Formula; Symmetry; measured; Functional; Result
NaWO2N; P212121; -; r2SCAN+rVV10; "density 7.30 g/cm³; energy above competing phases 56 meV/atom; cohesive energy 5.75 eV/atom"
ScSCl; No. 11; -; rev-vdW-DF2; density 2.69 g/cm³
ZrCoSn; No. 189; -; r2SCAN+rVV10; "highest plasma frequency of any direction 2.85 eV; difference between the highest and the lowest plasma frequency 1.98 eV"
Cd3ZnTe4; No. 5; -; HSE06; calculated band gap 1.72 eV
Sr2TiGeO6; No. 225; -; r2SCAN; formation energy -2.98 eV per atom
AlN; P63/mmc; AlN (P63mc): band gap = 6.28 eV; HSE06; calculated band gap 6.33 eV
Cu2MgTe2; No. 164; -; r2SCAN+rVV10; volume 21.5 Å³ per atom
BiI2Cl; No. 44; -; r2SCAN; "density-of-states mass of the holes 5.00 mₑ; holes' distance to the next band at their edge 0.33 eV; holes' least distance to the next band, among the states near their edge 0.18 eV"
TlNi2S3; No. 63; -; HSE06; calculated band gap 0.00 eV
Pb3O2(CO3); Pna21; Pb3O2(CO3) (Pnma): formation enthalpy = -273 kcal/mol (298 K); r2SCAN+rVV10; formation energy -1.42 eV per atom
LaRe2Si2; No. 139; -; r2SCAN; magnetic moment 0.00 μB per atom
CuAl3As2Se2; P-4m2; -; r2SCAN; magnetic moment 0.00 μB per atom
Pb2Bi2Se5; No. 164; -; r2SCAN+rVV10; volume 29.0 Å³ per atom
cubic antiperovskite Rb3AuO; -; -; r2SCAN; "density 4.67 g/cm³; energy above competing phases 15 meV/atom; cohesive energy 2.45 eV/atom"
RbAu3; No. 189; -; r2SCAN; spin polarisation of the current, negative for the minority spin 0.0 %
LaPdSi3; No. 107; -; r2SCAN; resistivity at 300 K of a square wire 8 nm wide in r2SCAN 28.6 μΩ cm
CaPtGa2; No. 63; -; r2SCAN; volume 19.0 Å³ per atom
MgSbAsO6; No. 149; -; HSE06; "calculated least direct gap 4.89 eV; density 5.41 g/cm³; energy above competing phases 55 meV/atom"
NaAsSe2; No. 9; -; r2SCAN+rVV10; formation energy -0.64 eV per atom
Li5AsSe4Br2; No. 38; -; a calculation of effective masses (r2SCAN on HSE06's structure, without spin-orbit coupling); "mean hole mass 1.74 mₑ; density-of-states mass of the electrons 1.23 mₑ; electron mass in the lightest direction 0.74 mₑ; electron mass in the heaviest direction 3.37 mₑ; electrons' distance to the next band at their edge 1.97 eV; density-of-states mass of the holes 2.67 mₑ"
Zn2ZrO4; No. 166; -; r2SCAN+rVV10; formation energy -2.43 eV per atom
KSCl6; No. 166; -; r2SCAN; calculated band gap 0.00 eV
ScNb4GaSi3; No. 2; -; a learned potential, which relaxed it where DFT didn't; "volume, as a learned potential alone relaxes it 16.31 Å³ per atom; formation energy, as a learned potential alone relaxes it -0.691 eV per atom; energy above rivals, as a learned potential alone relaxes it 35 meV per atom"
BaSi4; No. 139; -; PBEsol; "density 3.97 g/cm³; states at Fermi level 0.44 per eV per atom"
Ga2O3; No. 206; "Ga2O3 (C2/m): cohesive energy = 4.94 eV per atom (heats of formation); Ga2O3 (α (corundum), R-3c): density = 6.4762 g/cm³ (297 K, X-ray density)"; r2SCAN; "density 6.26 g/cm³; cohesive energy 4.89 eV/atom"
La2MgSi2Te2; P-3m1; -; r2SCAN; magnetic moment 0.00 μB per atom
RbPt; No. 63; -; r2SCAN+rVV10; volume 32.9 Å³ per atom
ThV2O6(SeO3); No. 57; -; r2SCAN, of the electrons alone, at long wavelengths; "refractive index 2.110; birefringence 0.089"
LaY; No. 59; LaY (phase not stated): band gap = 0 eV (a metal, no gap); r2SCAN; calculated band gap 0.00 eV
GaSn2Br5; Pbcn; -; HSE06; calculated least direct gap 3.13 eV
(NF3)(CF4); R3m; -; rev-vdW-DF2; magnetic moment 0.00 μB per atom
MoH2; No. 225; -; r2SCAN; "density 7.64 g/cm³; energy above competing phases 76 meV/atom; states at Fermi level 0.39 per eV per atom"